Simulation summary

compound	case	theory	result
HfO2:Y (Pca2₁, 6.25% cation-site substitution, 1.56% of O sites vacant for charge balance)	(111) film at -2% biaxial strain, one quasi-random Hf30Y2O63 cell	r²SCAN+rVV10	mean Born effective charge of Y 3.97 e; mean Born effective charge of Hf 5.17 e; mean Born effective charge of O -2.59 e
ZrO2:Y (Pca2₁, 6.25% cation-site substitution, 1.56% of O sites vacant for charge balance)	(111) film at -2% biaxial strain, one quasi-random Zr30Y2O63 cell	r²SCAN+rVV10	mean Born effective charge of Y 4.00 e; mean Born effective charge of Zr 5.34 e; mean Born effective charge of O -2.67 e